| Compound | Symmetry | System | Method | Remark | Surface energy [J/m^2] |
|---|---|---|---|---|---|
| (100) Fe₂ThCSi surface | No. 63 | 7.7 Å film | MACE-MPA-0 (machine-learned potential) | - | 1.81 |
| (010) Al₂Ga₄Sb₃As₃ surface | No. 8 | 18.8 Å film | DFT-PBE | doubtful: it includes the strain energy of another functional's geometry | 0.53 |